DFT results

* clean Si(001)-2×1, with one As atom just under the site, reaction SiH4(g) → SiH3* + H* (dissociative adsorption) at the two atoms of one dimer (bare Si and bare Si), 2.36 nm² cell: transition-state theory on HSE06-D3(BJ)//r²SCAN+rVV10 (remark: r2SCAN+rVV10 missed its lab check on barriers; its electronic state is in doubt) log k (base 10, s⁻¹) referenced to the adsorbed state, T = 800 °C 10.4, log k (base 10, s⁻¹) referenced to the adsorbed state, T = 1000 °C 10.7